Simulation summary

Q: What does r2SCAN+rVV10 give for the reaction Zn-O-H* + GaMe3 → Zn-O-GaMe2* + CH4 (next cycle's ligand exchange; following O-H* + ZnMe2 → O-ZnMe* + CH4 and then O-ZnMe* + H2O → O-Zn(OH)* + CH4; the grafted Zn is bonded to one O and one OH of the surface) on α-cristobalite SiO$_{2}$(101) surface with 4.9 single silanol groups/nm² (calculated in a cell of 1.63 square nanometers) (remark: charges from the smooth valence density)?
A: The Bader charge of the reacting O atom at the transition state is -1.25 e, the Bader charge of the reacting H atom at the transition state is 0.46 e, the Bader charge of the reacting Ga atom at the transition state is 1.39 e and the Bader charge of the reacting C atom at the transition state is -0.41 e.

Q: What does r2SCAN+rVV10 give for the reaction O-H* + O-La(C5H5)2* → (O)2La(C5H5)* + CpH (later ligand exchange; following O-H* + LaCp3 → O-La(C5H5)2* + CpH; the grafted La is bonded to one O and two OH of the surface) on hydroxyl-covered (0001) face of hexagonal La$_{2}$O$_{3}$ with an areal density of 10.0 OH nm⁻² (cell cross-section 1.20 nm² parallel to the surface)?
A: The Bader charge of the reacting O atom at the transition state is -1.33 e, the Bader charge of the reacting H atom at the transition state is 0.29 e and the Bader charge of the reacting La atom at the transition state is 2.05 e.

Q: What does r2SCAN+rVV10 give for the etch step Cl2(g) → Cl (on 1 Al) + Cl (on 1 O), with the surface's Al-O formed (Cl2 breaking its Cl-Cl bond) on bare amorphous Al2O3 (1.11 nm² cell) (remark: one patch of a glass that a learned potential made; charges from the smooth valence density)?
A: The Bader charge of the reacting O atom at the transition state is -1.18 e and the Bader charge of the reacting Al atom at the transition state is 2.48 e.